{"compound": "MnPbNa2Cl6", "space_group": "#146", "system": "point defect Br_Cl (site 1 of 2), substitution level 1/24", "method": "hybrid DFT (HSE06)", "substitutional energy [eV]": 0.37}
{"compound": "YZn3", "system": "(001) film, about 10 Å thick, with Hg for the outermost Zn", "method": "DFT (PBEsol)", "density of states within about 0.2 eV of the Fermi energy [states/eV per atom]": 0.561}
{"compound": "HfTaSe", "space_group": "P4/nmm", "method": "r2SCAN+D3(BJ)", "density of states within about 0.2 eV of the Fermi energy [states/eV per atom]": 0.563}
{"compound": "GeSi5", "space_group": "#6", "system": "point defect As_Ge, substitution level 1/8", "method": "PET-OMat-S (machine-learned potential)", "substitutional energy [eV]": 0.19}
{"compound": "Sr3Au3Al2", "space_group": "P21/m", "method": "r2SCAN+SOC", "density of states within about 0.4 eV of the Fermi energy [states/eV per atom]": 0.545}
{"compound": "Pt2IrY3Mg3", "space_group": "#157", "method": "r2SCAN+SOC", "density of states within about 0.4 eV of the Fermi energy [states/eV per atom]": 0.622}
{"compound": "ZnAgLaSr", "space_group": "#6", "method": "BEEF-vdW", "density of states within about 0.4 eV of the Fermi energy [states/eV per atom]": 1.044, "Sr2AgZn–La2AgZn mixing energy (Amm2 endmembers as reference) [meV/atom]": 23.67}
{"compound": "SnZr2Hf2S10", "space_group": "#12", "system": "freestanding sheet, 1 monolayer", "method": "DFT (LDA)", "calculated direct gap E_g,dir [eV]": 1.247}
{"compound": "Bi3SeS3", "space_group": "P21/m", "system": "Cl substituting for Se, 1 in 4", "method": "DFT (LDA)", "remark": "doubtful", "density of states within about 0.4 eV of the Fermi energy [states/eV per atom]": 0.257}
{"compound": "LaPdMnGe2", "space_group": "I-4m2", "system": "neutral Pd vacancy, 25-atom cell", "method": "DFT (r2SCAN)", "average outward displacement of the defect's nearest neighbors [Å]": -0.071, "maximum displacement of a host atom from its unrelaxed position [Å]": 0.076}
{"compound": "TiHf2Se2Te4", "system": "freestanding sheet", "method": "DFT (PBEsol)", "E_vac − E_F [eV]": 4.96}
{"compound": "Cd3STe2(11-20)", "space_group": "#156", "system": "6.6 Å thick layer", "method": "HISS", "VBM depth below vacuum [eV]": 6.20}
{"compound": "Nb3WMo6", "space_group": "P21/m", "system": "(010) surface, 8.9 Å film", "method": "HSE12s", "E_vac − E_F [eV]": 4.48}
{"compound": "LaAgSeSO8", "space_group": "P3m1", "method": "WC", "formation energy from the elements [eV per atom]": -1.49}
{"compound": "vanadium diboride", "system": "(10-11) thin film, ≈8-Å-thick layer", "method": "DFT (PBEsol)", "a [Å]": 2.981, "b-axis lattice constant [Å]": 7.897, "nearest-neighbor distance averaged over all atoms [Å]": 1.867, "vertical distance between the top and bottom atoms [Å]": 6.430}
{"compound": "AuCu3Zn4", "space_group": "P4/mmm", "system": "neutral Cu-on-Au antisite, 32-atom cell", "method": "AM05", "density of states within about 0.4 eV of the Fermi energy [states/eV per atom]": 0.254}
{"compound": "B2 InPd", "system": "point defect Ta_In, substitution level 1/16", "method": "DFT (r2SCAN)", "density of states within about 0.4 eV of the Fermi energy [states/eV per atom]": 0.404}
{"compound": "Zr2N2O(100)", "space_group": "#139", "system": "10.0 Å thick layer", "method": "hybrid DFT (HSE06)", "E_surf [J/m²]": 1.11}
{"compound": "Al3CuCo", "space_group": "#160", "system": "neutral point defect V_Al (next to 9 Al and 3 Cu), 35 atoms per supercell, pure elements as reference", "method": "DFT (PBEsol)", "formation energy [eV]": 0.89}
{"compound": "Au4Pd2Ti", "space_group": "#12", "method": "hybrid DFT (HSE06)", "density of states within about 0.2 eV of the Fermi energy [states/eV per atom]": 0.384}
{"compound": "MgHgS2", "space_group": "R-3m", "method": "DD-r2SCANH", "calculated largest energy gap near the Fermi level [eV]": 2.886, "calculated E_LUMO − E_HOMO [eV]": 2.886}
{"compound": "CdHgZn2Te4", "space_group": "P-4m2", "method": "DFT (PBEsol)", "elastic constant C13 [GPa]": 38.27, "elastic constant C33 [GPa]": 61.36, "elastic constant C44 [GPa]": 24.90, "Poisson's ratio from the Hill-averaged bulk and shear moduli": 0.325}
{"compound": "Pb2NaCsBr6", "space_group": "#146", "system": "neutral point defect V_Pb (site 2 of 2), 40 atoms per supercell, pure elements as reference", "method": "revTPSS", "remark": "doubtful: it includes the strain energy of another functional's geometry", "formation energy [eV]": 3.62}
{"compound": "Pd2AsTe", "space_group": "#187", "method": "PET-MAD-S 1.6 (machine-learned potential)", "remark": "doubtful: it relaxed to a cell whose proportions differ from the given one's by over 8%", "formation energy from the elements [eV per atom]": -0.31}
{"compound": "GaIn2Ag8", "space_group": "#12", "method": "optB88-vdW", "remark": "doubtful: it includes the strain energy of another functional's geometry", "formation energy from the elements [eV per atom]": 0.01}
{"compound": "Pd9Y2Te", "space_group": "#123", "system": "point defect Sc_Y, substitution level 1/4", "method": "BEEF-vdW", "density of states within about 0.4 eV of the Fermi energy [states/eV per atom]": 0.490}
{"compound": "VNb2HfN4(11-20)", "space_group": "#156", "system": "7.4 Å thick layer", "method": "DFT (PBEsol)", "magnetic moment per atom [μB/atom]": 0.10}
{"compound": "wolframite-type MgWO4", "space_group": "P2/c", "system": "Ge substituting for W, 1 in 8", "method": "hybrid DFT (HSE06)", "a [Å]": 4.677, "b-axis lattice constant [Å]": 5.678, "c [Å]": 4.926, "doped-site bond distance d_avg, averaged over the 6 nearest neighbours [Å]": 1.895, "atomic volume change ΔΩ/Ω_0 [%]": -0.256}
{"compound": "Sc3Te4", "space_group": "#12", "method": "DFT (PBEsol)", "mean atomic volume [Å^3/atom]": 27.5}
{"compound": "H2InPO5", "space_group": "P-1", "system": "(001) surface, 13.0 Å film", "method": "DFT (PBEsol)", "electron affinity [eV]": 4.10}
{"compound": "Sn2IrZr6", "space_group": "#189", "method": "DFT (LDA)", "density of states within about 0.4 eV of the Fermi energy [states/eV per atom]": 1.029}
{"compound": "SnAuHf4N2", "space_group": "#187", "system": "neutral point defect V_Sn, calculated in a cell of 32 atoms", "method": "hybrid DFT (HSE06)", "density of states within about 0.4 eV of the Fermi energy [states/eV per atom]": 0.312}